Simulation summary

Fe2BaO4 in Cmc2_1, No. 36, transition: Néel | r2SCAN+U fit to orders, Monte Carlo | T_N from exchange constants fitted to spin-configuration energies: 724 K; vs experiment: Néel temperature 880 K (orthorhombic)
alpha-CoSO4 | r2SCAN+U fit to orders, Monte Carlo | T_N from exchange constants fitted to spin-configuration energies: 18 K; vs experiment: Néel temperature 15.5 K (α, CrVO4 type)